Calculated properties

Task: estimate the r2SCAN result for an ultrathin sheet of AlGa5Te5Se.
Answer: theoretical bandgap 1.67 eV